HfZrCN (R3m), neutral missing nitrogen atom, 28 atoms per supercell; DFT-r2SCAN; density of states within about 0.4 eV of the Fermi level 0.220 states/eV per atom
Zn2Al3 (P-1); DFT-PBE; density of states within about 0.4 eV of the Fermi level 0.346 states/eV per atom
ordered Si0.5Ge0.25Sn0.25 (P3m1), bismuth incorporated on the tin sublattice (site 2 of 2), 1-in-8 replacement; DFT-PBE; density of states within about 0.4 eV of the Fermi level 0.133 states/eV per atom
ordered Hf0.25Ti0.75N (R-3m); DFT-PBE; density of states within about 0.4 eV of the Fermi level 0.411 states/eV per atom